Cd5Se3Te2 in R3m, (010) surface, 8.8 Å film; PBEsol; electron affinity (EA): 4.19 eV
B$_4$PAsSb$_2$ in R3m, (11$\bar{2}$0) surface, 8.7 Å film; r2SCAN; electron affinity (EA): 4.65 eV
Li$_4$BaAs$_2$ in R$\bar{3}$m, (11$\bar{2}$0) surface, 11.1 Å film; HSE06; electron affinity (EA): 2.50 eV
BeZnTe$_2$ in P3m1, (11$\bar{2}$0) surface, 4.1 Å film; PBEsol+D3(BJ); electron affinity (EA): 3.02 eV
Ca2HgBr6 in C2/m, sheet, 1 layer; LDA; electron affinity (EA): 5.13 eV
SrSiO3 in Pna21, (010) surface, 16.9 Å film; r²SCAN+D3(BJ)-ATM; electron affinity (EA): 1.14 eV
CsKPdH4 in I-4m2, (100) surface, 15.2 Å film; HISS+SOC; electron affinity (EA): 1.57 eV
Ga$_2$SiSe in I$\bar{4}$2d, (110) surface, 6.0 Å film; PBEsol; electron affinity (EA): 4.88 eV
RbMgBi in P4/nmm, (100) surface, 12.4 Å film; HISS; electron affinity (EA): 2.74 eV
Ba3SiO in Pnma, (001) surface, 7.4 Å film; PBEsol; electron affinity (EA): 1.63 eV
BaZnTiSe$_4$ in P4/nbm, (100) surface, 16.3 Å film; r²SCAN+D3(BJ); electron affinity (EA): 4.13 eV
A-type yttrium oxide in P$\bar{3}$m1, (10$\bar{1}$1) surface, 22.1 Å film; r2SCAN; electron affinity (EA): 1.05 eV [observed: Y2O3 (Ia-3): electron affinity = 1.84 eV]